{"formula": "hydroxylated α-cristobalite SiO₂(101) surface with a single-silanol density of 4.9 OH/nm²", "case": "etch step H(g) → H (on its neighbour O), with none of the surface's bonds parted, though O-Si is stretched to 2.3 Å (the first reaction of H• near the Si-O back bond of (*O)2(*S)SiF; S in place of one of the site's O neighbours), 1.63 nm^2 surface supercell", "xc": "ωB97M-V//r2SCAN+rVV10 with a CCSD(T) cluster correction", "remark": "not checked against measurements", "reactant adsorption energy before reaction (negative means binding) [eV]": 0.03}